Computed values

Compound & Symmetry & Theory & Result \\
\hline
Al$_{2}$IrRu$_{2}$Mo & I4mm & HSE06 & E$_{f}$ -0.72 eV atom⁻¹ \\
Nb$_{4}$SiC$_{2}$P & P$\bar{6}$m2 & r2SCAN & average volume per atom 13.8 Å^3/atom \\